First-principles data

[DFT-r2SCAN] B interstitial at the (011) twin boundary of C54-type TiSi2, solute coverage of one atom per 1.13 nm², a < b < c setting (remark: not checked against measurements): interstitial segregation energy from bulk TiSi2 at the lowest-energy segregation site (negative if exothermic) = -0.09 eV